* tetragonal Y<sub>2</sub>PdAg (P4/mmm), neutral C at an interstitial site (C<sub>i</sub>), 32-atom supercell, referenced to the pure elements: HSE (remark: doubtful: it includes the strain energy of another functional's geometry) defect formation energy 0.35 eV
* trigonal Cd<sub>4</sub>Zn<sub>4</sub>S<sub>5</sub>Te<sub>3</sub> (P3m1), neutral vacancy on the Zn sublattice (V<sub>Zn</sub>) (next to 3 S and 1 Te), 48-atom supercell: r²SCAN (remark: doubtful: the moment doesn't fit the electron count, so bands are partly filled on this k-mesh) net spin moment of the cell 1.111 μB, largest spin moment on one atom 0.162 μB
* triclinic SrAg<sub>2</sub>BiF<sub>8</sub> (P-1): r²SCAN lattice constant a 4.067 Å, lattice constant b 5.605 Å, lattice constant c 7.997 Å
* monoclinic Ti<sub>3</sub>AlC (C2/m), Au atom occupying a Ti lattice site (Au<sub>Ti</sub>), 1-in-21 replacement: vdW-DF-cx (remark: doubtful: it includes the strain energy of another functional's geometry) substitution energy 2.16 eV